{"compound": "Tl2TaRb5As4", "space_group": "No. 62", "method": "r2SCAN+rVV10", "hole mass along the b-axis [m0]": 1.4, "hole effective mass along a [m0]": 3.8, "hole effective mass along the c axis [m0]": 23}
{"compound": "CoCuO3", "space_group": "No. 148", "method": "r2SCAN+U", "valence-band hole effective mass within the ab plane [m0]": 3.5, "hole effective mass along the c axis [m0]": 2.4}